TiZrBi in P4/nmm, tetragonal / PBEsol (remark: doubtful: the cell is unstable against strain in DFT) / elastic modulus C$_{11}$: 81.27 GPa / elastic modulus C$_{12}$: 100.8 GPa / elastic modulus C$_{13}$: 78.50 GPa / elastic modulus C$_{33}$: 202.7 GPa / elastic modulus C$_{44}$: -67.05 GPa
Li2MnBr5 in Cm / PBEsol / maximum site-projected spin moment: 3.619 μB